First-principles data

With RPBE ΔSCF on r²SCAN+rVV10 geometries, we obtain for an Al atom (bonded to 3 Cl, and to 3 Rh of the surface) of intact adsorbed AlCl3 on uncovered (111) face of rhodium (adsorbed at an areal density of 1.01/nm²) (remark: not checked against measurements; at best metastable, as a reacted form is lower) a shift in Al 2p3/2 core ionisation energy (binding energy plus adsorbate-free surface work function) relative to aluminum attached to 3 Cl in AlCl$_{3}$ gas of -3.88 eV.

Calculations on TiO$_{2}$ with a rutile-type crystal structure ((111) film at 25% of the full misfit strain on WO$_{2}$, space group C2/c, ideal rutile axes with a ≤ b, single domain, T = 0 K, constant strain) with r²SCAN+rVV10 with PBEsol's Born charges and ε∞ (remark: this method missed its lab check; undoped rutile TiO2 comes out much too soft) yield an effective dielectric constant perpendicular to the film plane over a ±1 MV/cm field range of 212, an induced out-of-plane polarisation at a field of 1 MV/cm of 18.69 μC/cm² and a stored energy density at an out-of-plane field of 1 MV/cm of 8.90 J/cm³.

Calculations on gaseous SnMe3(SMe) (name: (methanethiolato)trimethyltin) with ωB97M-V//ωB97X-D3(BJ) yield an E(cation, optimized) − E(cation, neutral geometry) of -0.32 eV.

With HSE06 ΔSCF on r²SCAN+rVV10 geometries, we obtain for the clean p(2×2)-reconstructed Si$_{0.5}$Ge$_{0.5}$(100) surface with asymmetric dimers (remark: one random arrangement of the alloy) a Si 2p3/2 core ionization energy at an interior site around 4 Å deep (from the vacuum level, calibrated to one experimental peak) of 104.23 eV.

Calculations on the vacancy-hydrogen pair ($\mathrm{v_{C}}$–$\mathrm{H_{i}}$) in diamond (C) (lowest-energy configuration for each charge state) with r²SCAN yield an E(-/0) - E$_{VBM}$ of 1.90 eV, a dε(0/-1)/dP, referenced to the VBM of -2 meV/GPa and a d[E$_{C}$ − ε(0/-1)]/dP of 7 meV/GPa.

With DFT-LDA, we obtain for gadolinium-doped Hf$_{0.5}$Zr$_{0.5}$O$_{2}$ in the polar Pca2_1 phase, Gd on 6.25% of cation sites with compensating V_O on 1.56% of O sites (Hf$_{15}$Zr$_{15}$Gd$_{2}$O$_{63}$ SQS supercell, one configuration, matched to the polar phase's (001) plane at +1% biaxial strain, own lowest-energy orientation) (remark: not checked against measurements; 4f levels left out) a theoretical band gap E$_{g}$ (counting any defect levels) of 3.36 eV.

With HSE06 on r²SCAN geometries, we obtain for an O vacancy holding one H (charge 0; as H on metal; the missing O was bonded to 1 Ga and 2 Zn; nearest metals Zn at 1.9 Å, Ga at 1.9 Å, Zn at 2.2 Å, Ga at 2.8 Å and Zn at 2.9 Å) in amorphous InGaZnO4 (remark: not checked against measurements; a learned potential made the glass; the structure isn't a minimum in HSE06; this form is never the stable one in HSE06) a square root of the second central moment of the full EPR spectrum due to In, Ga and H hyperfine interactions of 38.4 mT, a second-moment width √M$_{2}$ of the full In, Ga and H ESR hyperfine envelope omitting the nucleus with the largest share of M$_{2}$ of 8.6 mT and a normalized participation ratio of the spin density (~170-atom cell) of 0.042.

With ωB97M-V//PBE0-D3(BJ), we obtain for the gas-phase reaction AsMe2(NEtMe) → AsMe2 + NEtMe (remark: not checked against measurements) a bond dissociation enthalpy at 298 K of 234.1 kJ mol⁻¹, a reaction Gibbs free energy at 298 K and 1 bar of 176 kJ mol⁻¹, a reaction Gibbs free energy at 500 K and 1 bar of 136 kJ mol⁻¹ and a reaction Gibbs free energy at 700 K and 1 bar of 98 kJ mol⁻¹.

Calculations on gaseous W(CO)4(NCMe) (name: (acetonitrile)tetracarbonyltungsten) with ωB97M-V without VV10//ωB97X-D3(BJ) (remark: not checked against measurements) yield an isotropic static electronic polarizability of 23.0 Å³.

Calculations on the gas-phase reaction Ru(acac)3 → Ru(acac)2(CH3) + CH3C(O)CHCO (acac: acetylacetonate) with PBE0-D3(BJ)//ωB97M-V (remark: the same calculation in ωB97M-V missed its lab check on main-group barriers; a bond opens before this saddle, over an unknown barrier) yield an enthalpy of activation at 298 K for a single step of 235.8 kJ mol⁻¹.

With CCSD(T)//ωB97X-D3(BJ), we obtain for homolytic cleavage of the Co–Br bond in gaseous CoBr (remark: not checked against measurements) a 0 K bond dissociation energy of 3.50 eV.

With r²SCAN with semicore states, we obtain for an O atom (bonded to 1 In and 3 Ga at 1.92 to 2.52 Å) in In-Ga-Zn oxide (amorphous, 1:4:1 metal atomic ratio) (defect-free quenched configuration #1) (remark: such values missed their lab check; a learned potential made the glass) a ¹⁷O quadrupolar coupling constant C_Q of 2.25 MHz.

Calculations on the reaction Ru(tmm)(CO)3 → Ru(CO)3* + tmm* (Ru(tmm)(CO)3 = tricarbonyl(trimethylenemethane)ruthenium) at a full inhibitor layer of butylphosphonic acid (bound by BuPO3H2 → PC4H10O3* + ½ H2; 5.4 per nm²) on clean (111) facet of Cu (lateral cell area 1.48 nm², under 10 Pa of gas) with transition-state theory on optB88-vdW//r²SCAN+rVV10 (remark: not checked against measurements; a surface atom is drawn up, over an unknown barrier; from a constrained structure, not a true saddle; its electronic state is in doubt; with estimated vibrations) yield an Arrhenius activation energy of the surface reaction starting from the adsorbed state at 250 °C of 2.95 eV, a common logarithm of the forward reaction rate coefficient (per second, from the adsorbed state) at 250 °C of -15.1 and a log10 of the fraction of impinging molecules that react at 250 °C of -29.0.

With PBEsol on r²SCAN geometries, we obtain for the model's only Al atom bonded to seven Ti and two Hf in the electrode in a stack of HfO$_{2}$ (amorphous) contacted on both sides by Ti$_{3}$AlC(001) (remark: atoms' shifts narrowly missed their lab check; one small model of the interface; the stack's own moments are left out; the frozen core made Al's shifts 12% off in test molecules) an initial-state Al 2p CLS vs. the electrode-interior average of -0.42 eV.

With r²SCAN on r²SCAN+rVV10 geometries, we obtain for the reaction Si-O + H2O → Si-OH + H-O of one molecule with one Si-O bond in borophosphosilicate glass with three B and two P to 14 Si (modelled as Si28B6P4O75) (at one 1.62 Å bond picked for a low transition state, with the attacked Si bonded to 4 O, and the leaving O to 2 Si at an angle of 144° to the bond) (remark: barely checked against measurements; the glass is a bond-switching model; probably about 0.2 eV too low, to judge by coupled cluster on molecules) a reaction barrier measured from the free molecule and the empty glass of 0.61 eV and an E$_{act}$ with respect to the molecule's most favorable state next to the bond of 0.91 eV.

With ωB97M-V//r²SCAN+rVV10, we obtain for MoO2Cl2 adsorbed on a full inhibitor layer of CF3COOH (bound by CF3COOH + OH* → C2O2F3* + H2O; 3.4 per nm²), less one molecule per cell, on amorphous SiO2 with 4.1 OH per nm² (1.45 nm² cell) (remark: not checked against measurements; one patch of a glass that a learned potential made; the slab has a lower form) an adsorption energy of the intact molecule, negative when bound of -0.76 eV.

Calculations on the carbon-sulfur pair ($\mathrm{C_{Si}}$–$\mathrm{S_{Si}}$) in c-Si (charge +1, spin 1/2, about C3v symmetry, nucleus: Si with 4 Si at 2.36 Å, 7.19 Å from the atom with the most spin, mean of 3 alike) with HSE (remark: sensitive to the k-mesh; the isotropic part lacks core polarization) yield an isotropic part of the ²⁹Si hyperfine tensor of -3.51 MHz and a b(²⁹Si) (A∥ = a + 2b) of -0.76 MHz.

Calculations on the complexation reaction [RuO$_{2}$F$_{2}$(H$_{2}$O)] + HF → [RuOF$_{3}$(OH)(H$_{2}$O)] in water with ωB97M-V/C-PCM//B3LYP-D4 with no outer waters (remark: not checked against measurements, and ωB97M-V/SMD's mean absolute error on binding constants is 8.1 log units) yield a base-10 logarithm of the equilibrium constant at 25 °C of -5.2.

With ωB97M(2)//PBE0-D3(BJ), we obtain for the gas-phase reaction MgCpBr → MgCp + Br (remark: not checked against measurements) a bond dissociation enthalpy at 298 K of 406.0 kJ mol⁻¹.

With r²SCAN+rVV10, we obtain for HfCl4 adsorbed on a full inhibitor layer of acetic acid (bound by AcOH → C2H3O* + O* + ½ H2; 3.9 per nm²) on clean (110) facet of Mo (cell footprint 1.54 nm²) (remark: not checked against measurements) an adsorption energy of the intact molecule, negative when bound of -1.83 eV.

With r²SCAN + dilute-defect thermodynamics, we obtain for Ta2Si in I4/mcm (0.2 at.% excess Si) (remark: this method missed its lab check on diffusion in compounds; a lower path may exist) a total effective activation energy Q$_{c}$ for diffusion parallel to the c axis by the Si antisite/vacancy defect pair at 300 °C, sum of formation and migration terms of 4.45 eV.

With HSE06 on r²SCAN geometries, we obtain for an O atom (bonded to 3 In; 2.81 Å from the defect) at interstitial H (charge -1; as H on metal; nearest metals In at 1.8 Å, In at 2.0 Å, In at 2.4 Å, In at 3.2 Å and In at 3.6 Å) in In-Ga-Zn oxide (amorphous, 4:1:1 metal atomic ratio) (remark: such values missed their lab check; a learned potential made the glass; the structure isn't a minimum in HSE06; usually not the lowest form at this charge; includes a lasting rearrangement of the glass) a ¹⁷O quadrupolar coupling constant C_Q of 5.19 MHz.

Calculations on a bilayer of WSSe (Se-W-S from the bottom) on MoSSe (S-Mo-Se from the bottom) midway between AbA BaB and AbA CbC stacking (sites lettered from the bottom, anions in capitals, strained to a common lattice) with r²SCAN+rVV10 (remark: not checked against measurements) yield a relative energy with respect to AbA BaB stacking of 23.60 meV per unit cell, a vertical distance between the nearest atomic planes of adjacent layers of 3.443 Å and an out-of-plane potential difference (top minus bottom, in vacuum) of 51.6 mV.

With HSE, we obtain for an iron substitutional on silicon ($\mathrm{Fe_{Si}}$) in beta-Si$_{3}$N$_{4}$ (charge -1, spin 5/2, about Cs symmetry, nucleus: Si with 4 N at 1.68 to 1.75 Å, 3.01 Å from the atom with the most spin, mean of 3 alike) (remark: the isotropic part lacks core polarization) an isotropic part of the ²⁹Si hyperfine tensor of -2.33 MHz and a b(²⁹Si) (A∥ = a + 2b) of -0.53 MHz.